{"compound": "SrCaIrRh₃", "space_group": "R3m", "system": "+3% (112̄0) biaxial strain", "method": "DFT-r2SCAN", "lattice parameter c [Å]": 13.38, "ρ [g cm⁻³]": 9.178, "mean distance to the closest neighbouring atom [Å]": 2.814, "d_min(Ca–first shell) [Å]": 3.108, "maximum distance from Ca to its first-shell neighbors [Å]": 3.383, "strain component in the direction normal to (112̄0) [%]": -2.808}
{"compound": "LiIn₂BiSe₂", "space_group": "I4̄m2", "method": "DFT-r2SCAN", "remark": "doubtful: two programs disagree under PBEsol", "lattice parameter c [Å]": 18.17}
{"compound": "C2H6Cd", "space_group": "P21/c", "method": "r²SCAN+D3(BJ)", "remark": "doubtful", "lattice parameter c [Å]": 7.523}
{"compound": "lithium hexafluorostannate", "space_group": "P321", "system": "-1% (101̄0) biaxial strain", "method": "DFT-r2SCAN", "lattice parameter c [Å]": 4.589}
{"compound": "Sc2Al", "space_group": "P63/mmc", "system": "+1% biaxial strain in the (10-10) plane", "method": "DFT-r2SCAN", "lattice parameter c [Å]": 6.230, "ρ [g cm⁻³]": 2.996, "mean distance to the closest neighbouring atom [Å]": 2.918, "d_min(Al–first shell) [Å]": 2.820, "maximum distance from Al to its first-shell neighbors [Å]": 3.248, "strain component in the direction normal to (101̄0) [%]": -0.618, "experiment": "unstrained Sc2Al (Ni2In type, P63/mmc): a = 4.888, c = 6.166 Å (powder, X-ray diffraction)"}
{"compound": "Pt₅SSe₈Te", "space_group": "P3m1", "system": "-1% (0001) biaxial strain", "method": "r²SCAN+D3(BJ)", "remark": "doubtful", "lattice parameter c [Å]": 26.63}
{"compound": "HgF", "space_group": "I4/mmm", "system": "at 1 GPa", "method": "HSE06+D3", "remark": "doubtful: two programs disagree under rev-vdW-DF2", "lattice parameter c [Å]": 10.98, "mean distance to the closest neighbouring atom [Å]": 2.153, "d_min(F–first shell) [Å]": 2.153, "maximum distance from F to its first-shell neighbors [Å]": 2.153, "experiment": "HgF (I4/mmm) at ambient pressure: a = 3.673, c = 10.884 Å"}
{"compound": "4H(b)-tantalum diselenide", "system": "-2.4% axial strain in the [112̄0] direction", "method": "r²SCAN+D3(BJ)", "lattice parameter c [Å]": 25.33, "ρ [g cm⁻³]": 8.686, "mean distance to the closest neighbouring atom [Å]": 2.580, "d_min(Se–first shell) [Å]": 2.579, "maximum distance from Se to its first-shell neighbors [Å]": 2.602, "average Poisson strain [%]": 0.504, "experiment": "unstrained TaSe2 (2H, P63/mmc): density 8.66 g/cm³; unstrained TaSe2 (4H(b), P63/mmc): a = 3.46, c = 25.18 Å"}
{"compound": "skippenite (Bi2Se2Te)", "space_group": "R-3m", "system": "+1.5% biaxial strain in the (11-20) plane", "method": "HSE06+D3", "lattice parameter c [Å]": 30.51, "ρ [g cm⁻³]": 7.382, "mean distance to the closest neighbouring atom [Å]": 2.928, "d_min(Bi–first shell) [Å]": 2.852, "maximum distance from Bi to its first-shell neighbors [Å]": 3.235, "strain component in the direction normal to (112̄0) [%]": -0.670, "experiment": "unstrained Bi2Se2Te (skippenite, R-3m): a = 4.183, c = 29.12 Å; unstrained Bi2Se2Te (tetradymite structure, R-3m): density 7.94 g/cm³ (from X-ray cell)"}
{"compound": "WPtNi₂Al₄", "space_group": "R3m", "system": "+1.5% axial strain in the [112̄0] direction", "method": "DFT-r2SCAN", "lattice parameter c [Å]": 20.85, "ρ [g cm⁻³]": 9.390, "mean distance to the closest neighbouring atom [Å]": 2.511, "d_min(W–first shell) [Å]": 2.588, "maximum distance from W to its first-shell neighbors [Å]": 3.051, "average Poisson strain [%]": -0.507}
{"compound": "ErCoC", "space_group": "P4₂/mmc", "system": "-0.8% axial strain in the [100] direction", "method": "DFT-PBEsol", "lattice parameter c [Å]": 6.697, "ρ [g cm⁻³]": 9.291, "mean distance to the closest neighbouring atom [Å]": 2.003, "d_min(C–first shell) [Å]": 1.775, "maximum distance from C to its first-shell neighbors [Å]": 1.790, "average Poisson strain [%]": 0.182}
{"compound": "Ga₂B₂As₃Sb", "space_group": "P3m1", "system": "-1% (101̄0) biaxial strain", "method": "DFT-r2SCAN", "lattice parameter c [Å]": 12.59, "ρ [g cm⁻³]": 5.526, "mean distance to the closest neighbouring atom [Å]": 2.227, "d_min(Sb–first shell) [Å]": 2.495, "maximum distance from Sb to its first-shell neighbors [Å]": 2.585, "strain component in the direction normal to (101̄0) [%]": 0.732}